Calculated properties

B2 ScMg (space group Pm-3m) was studied in r2SCAN meta-GGA, where its volume equals 23.3 A^3/atom.

KBeSb (space group P63/mmc) was studied in r2SCAN+rVV10, where its calculated density equals 3.45 g cm⁻³, its decomposition energy (negative if stable) equals 20 meV/atom and its cohesion energy equals 2.89 eV atom⁻¹.

Hf2Co3NiSi4 (space group P-4m2) was studied in r2SCAN meta-GGA, where its largest site-resolved magnetic moment equals 0.92 Bohr magnetons, its volume magnetization μ0M equals 0.00 T, its absolute value of the spin polarization at EF equals 0.0 % and its energy gain of the FM state over the most stable alternative spin configuration equals -5 meV per magnetic atom.

Within r2SCAN meta-GGA, Cu2Sb-type MnZnSb is found to have a largest site-resolved magnetic moment of 3.76 Bohr magnetons, a volume magnetization μ0M of 0.00 T, an absolute value of the spin polarization at EF of 0.0 % and an energy gain of the FM state over the most stable alternative spin configuration of -6 meV per magnetic atom.